Simulation summary

tetragonal Sn3CuPt4Sr2 [#115] | r2SCAN | reflectivity for light of wavelength 450 nm 46 % | reflectivity for light of wavelength 550 nm 50 % | reflectivity for light of wavelength 633 nm 56 % | reflectivity for light of wavelength 650 nm 59 %
InGe6Se8 [R-3] | r2SCAN+rVV10 | reflectivity for light of wavelength 450 nm 38 % | reflectivity for light of wavelength 550 nm 38 % | reflectivity for light of wavelength 633 nm 37 % | reflectivity for light of wavelength 650 nm 37 %
orthorhombic AuTi4C2 [#63] | r2SCAN | reflectivity for light of wavelength 450 nm 45 % | reflectivity for light of wavelength 550 nm 45 % | reflectivity for light of wavelength 633 nm 45 % | reflectivity for light of wavelength 650 nm 46 %
Mg3Ru5P4 [Pm] | r2SCAN | reflectivity for light of wavelength 450 nm 49 % | reflectivity for light of wavelength 550 nm 47 % | reflectivity for light of wavelength 633 nm 50 % | reflectivity for light of wavelength 650 nm 50 %
orthorhombic PtPd6W [#38] | r2SCAN | reflectivity for light of wavelength 450 nm 61 % | reflectivity for light of wavelength 550 nm 62 % | reflectivity for light of wavelength 633 nm 62 % | reflectivity for light of wavelength 650 nm 63 %
MoPd9Ag2 [P4/mmm] | r2SCAN | reflectivity for light of wavelength 450 nm 64 % | reflectivity for light of wavelength 550 nm 65 % | reflectivity for light of wavelength 633 nm 65 % | reflectivity for light of wavelength 650 nm 66 %
rhombohedral InNi2La4B6 [#166] | r2SCAN | reflectivity for light of wavelength 450 nm 53 % | reflectivity for light of wavelength 550 nm 54 % | reflectivity for light of wavelength 633 nm 51 % | reflectivity for light of wavelength 650 nm 49 %
tetragonal Ga2Mn5Si [#139] | r2SCAN | reflectivity for light of wavelength 450 nm 52 % | reflectivity for light of wavelength 550 nm 52 % | reflectivity for light of wavelength 633 nm 52 % | reflectivity for light of wavelength 650 nm 52 %
monoclinic AuAgTe2 [#12] | r2SCAN+rVV10 | reflectivity for light of wavelength 450 nm 38 % | reflectivity for light of wavelength 550 nm 59 % | reflectivity for light of wavelength 633 nm 65 % | reflectivity for light of wavelength 650 nm 67 %
Ta3Ni2Si [Fd-3m] | r2SCAN | reflectivity for light of wavelength 450 nm 52 % | reflectivity for light of wavelength 550 nm 53 % | reflectivity for light of wavelength 633 nm 56 % | reflectivity for light of wavelength 650 nm 56 %
monoclinic Cu7Pd5 [#12] | r2SCAN | reflectivity for light of wavelength 450 nm 54 % | reflectivity for light of wavelength 550 nm 61 % | reflectivity for light of wavelength 633 nm 64 % | reflectivity for light of wavelength 650 nm 65 %
Y4PtAg3 [P4/mmm] | r2SCAN | reflectivity for light of wavelength 450 nm 33 % | reflectivity for light of wavelength 550 nm 40 % | reflectivity for light of wavelength 633 nm 52 % | reflectivity for light of wavelength 650 nm 55 %